DFT results

Task: estimate the PBE result for a sheet of Pb2SSe (+2% uniaxial strain in its plane, at right angles to a shortest lattice vector).
Answer: a 4.293 Å, unit-cell edge length b 4.462 Å, mean nearest-neighbour (NN) spacing 2.760 Å, out-of-plane distance between the outermost atoms 2.807 Å, minimum first-shell distance around S 2.700 Å and largest S–ligand distance in the first coordination shell 3.329 Å

Task: estimate the r²SCAN result for K2AgI3 (space group P-3m1).
Answer: a 4.717 Å, c 11.91 Å, density 4.103 g/cc and mean nearest-neighbour (NN) spacing 3.319 Å

Task: estimate the PBEsol result for TaNbO5 (space group I4mm) (external pressure of 6 GPa).
Answer: a 5.211 Å, c 9.324 Å, density 4.641 g/cc, mean nearest-neighbour (NN) spacing 1.880 Å, minimum first-shell distance around O 1.854 Å and largest O–ligand distance in the first coordination shell 1.908 Å

Measurements on Si3N4 (β, P63/m) at ambient pressure find a density of 3200 kg/m³, or 3.2 g/cm³.
Q: What does PBE give for willemite-II Si3N4 (space group I-43d) (at 5 GPa)?
A: The a is 6.447 Å, the density is 3.478 g/cc, the mean nearest-neighbour (NN) spacing is 1.745 Å, the minimum first-shell distance around N is 1.745 Å, the largest N–ligand distance in the first coordination shell is 1.745 Å and the volumetric change is -1.897 %.

Q: What does PBEsol give for KNaFeF4 (space group I4mm) (external pressure of 9 GPa)?
A: The a is 3.933 Å, the c is 11.64 Å, the density is 3.576 g/cc, the mean nearest-neighbour (NN) spacing is 2.045 Å, the minimum first-shell distance around Na is 2.192 Å and the largest Na–ligand distance in the first coordination shell is 2.796 Å.

Q: What does r²SCAN give for ZrNb5N6 (space group Cmmm) (external pressure of 12 GPa)?
A: The a is 4.370 Å, the unit-cell edge length b is 13.21 Å, the c is 4.398 Å, the density is 8.369 g/cc, the mean nearest-neighbour (NN) spacing is 2.166 Å and the minimum first-shell distance around N is 2.142 Å.

Q: What does PBEsol give for ScGa3N4 (space group Pm-3m)?
A: The a is 4.308 Å, the density is 6.442 g/cc, the mean nearest-neighbour (NN) spacing is 2.154 Å, the minimum first-shell distance around Sc is 2.154 Å and the largest Sc–ligand distance in the first coordination shell is 2.154 Å.

Q: What does PBE give for Mn21Al2B6 (space group Fm-3m)?
A: The a is 10.58 Å.

Q: What does PBE+U give for barium monoferrite (BaFe2O4) (space group Cm)?
A: The a is 19.31 Å, the unit-cell edge length b is 8.543 Å, the c is 5.475 Å and the conventional unit cell angle β is 90.00 °.

Q: What does PBEsol give for TiMoN2 (space group C2/m) (+0.8% isotropic strain within the (100) plane)?
A: The a is 9.754 Å, the unit-cell edge length b is 5.703 Å, the c is 5.581 Å, the density is 7.353 g/cc, the mean nearest-neighbour (NN) spacing is 2.138 Å and the minimum first-shell distance around N is 2.123 Å.

Q: What does rVV10 give for Ge4STeSe2 (space group Pm)?
A: The a is 4.573 Å, the unit-cell edge length b is 3.973 Å, the c is 11.30 Å, the density is 4.917 g/cc, the mean nearest-neighbour (NN) spacing is 2.587 Å and the conventional unit cell angle β is 90.76 °.

Experiment gives Al2O3 (phase not stated) a density of 3.97 g/cm³ (298 K, fiber).
Task: estimate the PBE result for alumina (Al2O3) (space group R-3).
Answer: a 4.850 Å, c 13.56 Å, density 3.677 g/cc, mean nearest-neighbour (NN) spacing 1.865 Å, minimum first-shell distance around O 1.847 Å and largest O–ligand distance in the first coordination shell 2.025 Å